DFT results

r²SCAN run on substitutional Cu on the Co site at the coincidence-site interface of Si-terminated CoSi2(111) and Si-terminated 3C-SiC(111), area per solute 1.10 nm², supercell with 9:13 surface cells, rotation angle 13.9°, in-plane strains in SiC of 1.5% and 1.5% (remark: not checked against measurements; an idealized interface, with no sites tried inside the SiC) finished: segregation energy from a substitutional site in bulk CoSi2 (negative if bound) (most stable site) = -0.28 eV